compound	symmetry	theory	absorption of a small sphere in water (400 to 700 nm) [μm²/μm³]	absorption of a small sphere in water (700 to 1350 nm) [μm²/μm³]
La3Se5	P6_3/mcm	r2SCAN+rVV10	3.6	8.8
Al2CuLaSi	I4mm	r2SCAN meta-GGA	13	4.8
Ga12RuY4	Im-3m	r2SCAN meta-GGA	14	4.3
NbLaB4	P6/mmm	r2SCAN meta-GGA	12	4.3
L10 PdMn	P4/mmm	r2SCAN meta-GGA	9.7	2.2
Ga4Cu6Sr	P-6m2	r2SCAN meta-GGA	22	2.9
Hf2C	R-3m	r2SCAN meta-GGA	20	6.9
SnGaInCa	Pmmm	r2SCAN meta-GGA	11	2.4
ScY5As6	C2/m	r2SCAN meta-GGA	12	3.7
CuZr2Sb3	P-4m2	r2SCAN meta-GGA	13	5.6
ZrPoS	P3m1	r2SCAN+rVV10	17	4.2
Al2In3Ba3	Cmcm	r2SCAN meta-GGA	14	4.6